Simulation summary

aqueous cleavage of the Ge-Ge bond of GeH(GeH3)(OH)-GeH3 (a cluster model of germanium) by F⁻ with NH4⁺, reactants plus 3 explicit H2O, preformed etchant complex conc. 1 M, direct non-adduct route
functional: r²SCAN-D4/SMD//B3LYP-D4
remark: this method missed its lab check; the change with temperature is unreliable; ωB97M-V's barriers for Ge and SiGe are far above those from measured etch rates
lg(k/s⁻¹) per bond from Eyring theory at 80 °C and c(preassociated etchant) = 1 mol/L: -5.9

the aqueous oxidation of the Ge-Sn bond of Ge(OH)3-SnH3 (a cluster model of GeSn) by peracetic acid, 3 further explicit waters, etchant at 1 mol/L, multistep oxidation
functional: PBE0-D3(BJ)/SMD//B3LYP-D4
remark: this method missed its lab check; the change with temperature is unreliable
base-10 logarithm of the per-bond Eyring rate in s⁻¹ at 80 °C and an etchant concentration of 1 mol L⁻¹: -1.0

the aqueous cleavage of the Si-O bond of SiF-O at a corner of the cube Si8O12, whose other corners bear H (a cluster model of SiO2) by water, 3 further explicit waters, in pure water, associative path
functional: LC-ωPBE-D3(BJ)/SMD//B3LYP-D4
remark: this method missed its lab check; the change with temperature is unreliable
log10 of the Eyring rate constant per bond (s⁻¹) in pure water at 80 °C: 2.3
log10 of the Eyring rate constant per bond (s⁻¹) in pure water at 160 °C: 2.9

aqueous H2O attack, assisted by H3PO4, on the Si-O bond of the Si(OH)3-OSi(CH3)3 cluster (silylated oxide or low-k film model), 3 additional explicit water molecules, 1 M etchant, associative mechanism
functional: r²SCAN-D4/SMD//B3LYP-D4
remark: this method missed its lab check; the change with temperature is unreliable
base-10 logarithm of the per-bond Eyring rate in s⁻¹ at 80 °C and an etchant concentration of 1 mol L⁻¹: -0.3
base-10 logarithm of the per-bond Eyring rate in s⁻¹ at 160 °C and an etchant concentration of 1 mol L⁻¹: 0.1